r2SCAN ΔSCF on r2SCAN+rVV10 geometries predicts that a surface Pt atom (bonded to 9 Pt, and to C of the adsorbate; 0.2 Å above the adsorbate-free surface's top heavy atom; one of 3 alike) beside intact adsorbed Mo(CO)6 on bare Pt(111) (coverage 0.94 per nm²) (remark: its lab check passed, but had no case like this; at best metastable, as a reacted form is lower) has a Pt 4f7/2 core-level binding energy relative to EF (calibrated against one experimental peak) of 71.82 eV, a Pt 4f7/2 CLS relative to the substrate component of 0.76 eV, an initial-state component of the Pt 4f7/2 binding energy shift with respect to the substrate line of 0.40 eV and a Pt 4f7/2 XPS shift due to final-state effects, measured from the substrate's own peak of 0.36 eV.
r2SCAN+rVV10 gives the band of the bend of SiH bonded to three Si (4 modes per cell) beside the reacting site before the step Ge2H6(g) → GeH3* + GeH3* (at two bonded surface atoms (bare Si and bare Ge)) on otherwise H-covered Si(110) (1.3 nm² cell) (remark: not checked against measurements) an IR intensity per cell from the dynamic dipole normal to the surface of 2.3 km/mol.
r2SCAN+rVV10//rev-vdW-DF2 predicts that the reaction CHOH* → COH* + H* on Si/Ti-terminated C54-TiSi2(131) (axes a < b < c) (remark: the same calculation in rev-vdW-DF2 missed its lab check) has an ETS − EIS, with the adsorbed reactant as initial state of 0.95 eV.
HISS gives an As dangling bond (backed by one As, one Ga and one In) near the interface of Al2O3 on As-terminated In0.5Ga0.5As(001) (1.4 Å into the In0.5Ga0.5As from interface 2, the lower As-terminated (001) face of In0.5Ga0.5As against Al2O3, total charge 0, reaction: among the atoms of As• + H2S, a step that forms As-S) (remark: one path at one site in one model; the start was held apart, and is no minimum; not checked against measurements) an initial-state energy on the reaction path, measured from the bare neutral dangling bond and isolated H2S of -0.06 eV.
r2SCAN predicts that Na on Ca's site next to a vacancy of Ca in CaF2 (space group Fm-3m) (in the lowest form on its migration path) (remark: the pair may not be bound; not checked against measurements) has a lowest of the three principal elastic dipole components, charge -3, Fermi level pinned to the VBM (positive = lattice dilation) of 13.3 eV, an elastic dipole tensor, middle principal component, q = -3, EF at VBM, positive if the defect expands the lattice of 13.4 eV and a P_max(q = -3, EF = E_VBM), largest eigenvalue of the elastic dipole tensor (positive = expansion) of 13.4 eV.
harmonic transition-state theory on r2SCAN+rVV10//rev-vdW-DF2 gives CHCHCCHCHCHCO(ads) → CHCHCCHCHCHC(ads) + O(ads) on the Rh(100) surface (remark: the same calculation in rev-vdW-DF2 missed its lab check on barriers) a log₁₀ of the forward rate constant kf (s⁻¹) at 200 °C of -3.8, a log₁₀ of the forward rate constant kf (s⁻¹) at 300 °C of -0.9, a log₁₀ of the forward rate constant kf (s⁻¹) at 400 °C of 1.2 and a base-10 logarithm of the per-site reverse rate constant in s⁻¹ at 300 °C and unit coverages of 0.1.
r2SCAN gives Mn replacing Si at the NiSi2(111)/α-quartz SiO2(0001) coincidence interface (Si-terminated NiSi2, O-terminated SiO2) (substituting for Si 2.2 Å from the interface plane, one solute atom per 0.88 nm², matched at 7:4 surface cells, rotated by 19.1°, SiO2 strained by 2.4% and 2.4%) (remark: not checked against measurements; an idealized interface, with no sites tried inside the SiO2; the partner has distorted) a solute binding energy relative to a substitutional site in bulk NiSi2, negative if bound of 0.95 eV.
r2SCAN+rVV10 predicts that O3 on clean ZrN(100) (non-dissociative adsorption, θ = 0.73 nm⁻²) (remark: the program warned about an electronic state; at best metastable, as a reacted form is lower in r2SCAN+rVV10) has a shortest interfacial O-Zr bond, adsorbate O to substrate Zr of 2.26 Å and a largest Δr(O–O) upon adsorption of 0.201 Å.
r2SCAN gives a Zn atom (bonded to 4 O; 2.86 Å from the defect) at interstitial H (charge +1; as a hydroxyl; nearest metals Zn at 2.4 Å, Zn at 2.5 Å, Zn at 2.6 Å, Zn at 2.8 Å and Zn at 2.8 Å) in amorphous Ga-Zn oxide (Ga:Zn = 1:5) (remark: such values missed their lab check; a learned potential made the glass) a ⁶⁷Zn NMR quadrupolar coupling parameter C_Q of 8.3 MHz and an EFG tensor asymmetry of 0.49.
PW6B95-D3(BJ)//ωB97X-D3(BJ) predicts that the product complex of the gas-phase ligand exchange Co(acac)2 + SiH2Cl2 → Co(acac)Cl + SiH2ClOC(CH3)(CHC(CH3)(O)) (quartet; acac: acetylacetonate) (remark: not checked against measurements) has a relative enthalpy at 298 K (vs. separated reactants) of -52.0 kJ mol⁻¹.
binary-encounter-Bethe (BEB) theory on G0W0 levels//ωB97X-D3(BJ) gives gaseous (CF3)2CO (name: hexafluoroacetone) (remark: not checked against measurements) a total electron-impact ionization cross section at 15 eV of 0.137 Å², a total electron-impact ionization cross section at 20 eV of 1.26 Å², a total electron-impact ionization cross section at 30 eV of 4.84 Å², a total electron-impact ionization cross section at 50 eV of 9.25 Å², a total electron-impact ionization cross section at 70 eV of 11.2 Å² and a total electron-impact ionization cross section at 100 eV of 12.3 Å².
PBEsol + harmonic transition-state theory on rescaled r2SCAN geometries and vibrations gives diffusion of interstitial O in Ti2AlN (space group P6_3/mmc) (along the fastest axis, which lies in the (001) plane, O2 pressure of 1 bar, dilute-solution approximation, ignoring compound phases) (remark: not checked against measurements; one saddle of the network is mostly a move of host atoms, with an assumed prefactor; beyond the dilute limit, so only a formal value) a log10 permeability in atoms/(m·s) at 100 °C of 44.5, a log10 permeability in atoms/(m·s) at 400 °C of 32.6 and a log10 permeability in atoms/(m·s) at 800 °C of 27.2.
PBE0-D3(BJ) on r2SCAN+rVV10 geometries gives one triplet O2 molecule in glassy ZrO2 (single-cell bottleneck, center-to-nearest-atom distance 1.53 Å in the pristine glass, closest approach 2.12 Å between O and Zr) (remark: not checked against measurements; a learned potential made the glass; bonds of the glass change; the search can miss sites where the gas takes an electron or reacts; for the intact gas, which may also react with the glass; the gas reacts beyond the saddle; a lower path may be missing) a permeation barrier (highest point on the lowest-barrier path through the glass, relative to the free gas) of 4.43 eV.
rev-vdW-DF2//r2SCAN+rVV10 predicts that the etch step (*Si)2SiCl2 + Cl2(g) → (*Si)SiCl3 + *SiCl (Cl2 breaking the Si-Si back bond; once the site has reacted with 1 Cl2) on Si0.5Ge0.5(100)-(2×1), with one Cl on each dimer atom (at the Si that starts bonded to Cl at 2.04, Cl at 2.06, Si at 2.33 and Si at 2.33 Å, whose 2.33 Å bond breaks, 1.22 nm² cell) (remark: not checked against measurements; includes the strain of a crowded layer; one random arrangement of the alloy) has a reactant adsorption energy (negative if bound) of -0.20 eV and an energy of the product state with respect to the non-interacting reactants of -2.43 eV.
r2SCAN gives an O atom (bonded to 5 Zn; 3.41 Å from the defect) at an O vacancy with one H 2.3 Å away (charge -1; as H on metal; the missing O was bonded to 1 In and 4 Zn; the metals nearest to the vacant site are Zn at 1.5 Å, Zn at 1.7 Å, Zn at 2.0 Å, Zn at 2.4 Å and In at 2.4 Å) in amorphous In-Zn oxide (In:Zn = 1:5) (remark: such values missed their lab check; a learned potential made the glass; it may ionize in a larger cell; metals trap two of the electrons, and in HSE06 such forms are almost never as stable as charge +1) an oxygen-17 quadrupolar coupling C_Q of -0.93 MHz and an EFG tensor asymmetry of 0.47.
r2SCAN predicts that cleavage fracture on (100) planes in AlP (space group F-43m) (cleaved between atomic layers 1.37 Å apart, one surface Al-terminated and the other P-terminated) has a traction at a rigid opening displacement of 0.15 Å of 11.8 GPa, a traction at a rigid opening displacement of 0.3 Å of 21.5 GPa, a traction at a rigid opening displacement of 0.45 Å of 28.6 GPa, a traction at a rigid opening displacement of 0.6 Å of 33.4 GPa, a traction at a rigid opening displacement of 0.76 Å of 35.0 GPa and a traction at a rigid opening displacement of 0.8 Å of 34.9 GPa.
RPBE ΔSCF on r2SCAN+rVV10 geometries gives a surface Ta atom (bonded to H and 10 Ta; level with the adsorbate-free surface's top heavy atom; one of 2 alike) beside reacted SiHMe3 (split into C3H9Si (on Ta) and H (on Ta)) on adsorbate-free Ta (110) facet (θ = 0.81 nm⁻²) (remark: its lab check passed, but had no case like this; other products may be lower) a Ta 4f7/2 core-level binding energy relative to EF (calibrated against one experimental peak) of 21.92 eV and a Ta 4f7/2 CLS relative to the substrate component of 0.35 eV.
r2SCAN+rVV10 predicts that cation-codoped polar orthorhombic ZrO2 containing Ge (6.25% of cation sites) and Ce (6.25% of cation sites) (unstressed, one Zr28Ge2Ce2O64 special quasi-random structure, single-domain, long axis labelled 1, positive 3 along the polarization relative to the fluorite parent phase) (remark: not checked against measurements) has an effective d33,f of a film clamped by its substrate, along c of -8.90 pm/V.
r2SCAN ΔSCF predicts that a Ga–F defect pair (GaGe–FO) in rutile GeO2 (space group P4_2/mnm) (charge 0, atom: Ga with 5 O at 1.87 to 1.94 Å and 1 F at 2.07 Å, part of the defect) (remark: such values missed their lab check, which had only other elements) has a Ga 2p core-level binding energy shift relative to substitutional Ga on the Ge site in charge state -1 of 0.76 eV, an initial-state term of ΔEB(Ga 2p) (reference: Ga on the Ge site, defect charge -1) of 0.73 eV and a final-state contribution to the Ga 2p core-level shift relative to Ga on the Ge site in charge state -1 of 0.03 eV.
rev-vdW-DF2 predicts that an isolated Al adatom on free-standing single-layer antimonene (β phase) (remark: depends on the cell's size; its spin or shape changed in this method; not checked against measurements) has a neutral defect formation energy referenced to fcc Al of 1.22 eV.
PBEsol on r2SCAN geometries gives tin interstitial in amorphous Ru72B28 (atom relaxed after insertion at the largest voids, unweighted mean over sites) (remark: not checked against measurements; a learned potential made the glass; other atoms move most in some hops) a solution energy at the saddle point of the lowest-barrier hop, relative to bulk Sn of 3.21 eV.
HSE06 predicts that Hg replacing Ga (HgGa) in wurtzite GaN (charge +1, spin 1, about Cs symmetry, nucleus: Ga with 4 N at 1.93 to 1.94 Å, 1.94 Å from the atom with the most spin, mean of 2 alike) (remark: the isotropic part lacks core polarization) has a smallest-magnitude principal value of the ⁶⁹Ga hyperfine tensor of -43.7 MHz, a middle principal value of A(⁶⁹Ga) by magnitude of -45.4 MHz and a largest-magnitude principal value of the ⁶⁹Ga hyperfine tensor of -46.1 MHz.
HSE06 on r2SCAN geometries gives an O atom (bonded to 1 In and 3 Zn; 3.04 Å from the defect) at interstitial H (charge -1; as H on metal; nearest metals Zn at 1.6 Å, Zn at 1.7 Å, Zn at 2.7 Å, In at 2.9 Å and Zn at 3.2 Å) in indium zinc oxide (amorphous, 1 In per 3 Zn) (remark: such values missed their lab check; a learned potential made the glass; usually not the lowest form at this charge; includes a lasting rearrangement of the glass) an oxygen-17 quadrupolar coupling C_Q of -2.92 MHz.
DD-r2SCAN gives Rh replacing Hf (RhHf) in HfZrO4 (space group Pc) (μ_tot(q = -4) = 1 μB, μ_tot(q = -5) = 0 μB, q = -5 in a metastable atomic configuration) (remark: it has rearranged away from the named sites; one charge is never the lowest (negative U)) a ΔQ (-4/-5) of 3.58 amu^½ Å and a peak atomic displacement for the -4/-5 charge-state pair of 0.24 Å.